{"compound": "tetragonal Al2Pt2K", "space_group": "I4/mmm, #139", "method": "r2SCAN", "ρ_calc [g/cm^3]": 8.12, "energy relative to competing phases [meV/atom]": 202, "energy of cohesion [eV/atom]": 4.57, "total density of states (TDOS) at E_F [per eV per atom]": 0.40}
{"compound": "rhombohedral lithium tetrahydridoberyllate", "space_group": "R-3, #148", "method": "r2SCAN", "ρ_calc [g/cm^3]": 0.71, "energy relative to competing phases [meV/atom]": 24, "energy of cohesion [eV/atom]": 2.66}
{"compound": "hexagonal Ag2CsH3", "space_group": "P6/mmm, #191", "method": "r2SCAN", "ρ_calc [g/cm^3]": 4.72, "energy of cohesion [eV/atom]": 2.21}
{"compound": "La3Ir2PtGa3", "space_group": "P-62m", "method": "r2SCAN", "ρ_calc [g/cm^3]": 10.56, "energy relative to competing phases [meV/atom]": 37, "energy of cohesion [eV/atom]": 5.38, "total density of states (TDOS) at E_F [per eV per atom]": 0.68}
{"compound": "monoclinic BaAs2", "space_group": "Pc, #7", "method": "r2SCAN", "ρ_calc [g/cm^3]": 5.27, "energy relative to competing phases [meV/atom]": -1, "energy of cohesion [eV/atom]": 3.57}
{"compound": "tetragonal V3S", "space_group": "I-42m, #121", "method": "r2SCAN", "ρ_calc [g/cm^3]": 6.15, "energy relative to competing phases [meV/atom]": 43, "energy of cohesion [eV/atom]": 4.86, "total density of states (TDOS) at E_F [per eV per atom]": 0.76}
{"compound": "rhombohedral Ti2TlSbO6", "space_group": "R3, #146", "method": "r2SCAN+rVV10", "ρ_calc [g/cm^3]": 5.48, "energy relative to competing phases [meV/atom]": 17, "energy of cohesion [eV/atom]": 5.71}
{"compound": "hexagonal cesium trichlorocobaltate(II)", "space_group": "P6_3/mmc, #194", "method": "r2SCAN+U", "ρ_calc [g/cm^3]": 3.58}
{"compound": "monoclinic Ti2AlRbO6", "space_group": "C2/m, #12", "method": "r2SCAN+rVV10", "ρ_calc [g/cm^3]": 3.84, "energy relative to competing phases [meV/atom]": 13, "energy of cohesion [eV/atom]": 6.35}
{"compound": "monoclinic Be9Cu2Fe4Si3", "space_group": "C2, #5", "method": "r2SCAN", "ρ_calc [g/cm^3]": 5.08, "energy relative to competing phases [meV/atom]": 121, "energy of cohesion [eV/atom]": 4.25, "total density of states (TDOS) at E_F [per eV per atom]": 0.00}
{"compound": "tetragonal Tc2ZnS4", "space_group": "I-4m2, #119", "method": "r2SCAN", "ρ_calc [g/cm^3]": 5.24, "energy relative to competing phases [meV/atom]": 142, "energy of cohesion [eV/atom]": 4.30}
{"compound": "tetragonal lithium alanate", "space_group": "I-4, #82", "method": "r2SCAN", "ρ_calc [g/cm^3]": 0.68, "energy relative to competing phases [meV/atom]": 49, "energy of cohesion [eV/atom]": 2.60, "experiment": "LiAlH4 (P21/c): cohesive energy = 2.5439 eV per atom (298.15 K, atomisation enthalpy at 298 K); LiAlH4 (monoclinic, P21/c): density = 0.917 g/cm³"}